Calculated properties

Crystal	Symmetry	System	Functional	Theoretical smallest direct gap [eV]
α-antimony telluride	-	2D form, thickness of 2 layers	HSEsol	0.687
AuAlS3 (010) surface	Cc, monoclinic	11.3 Å thick film	PBEsol	0.743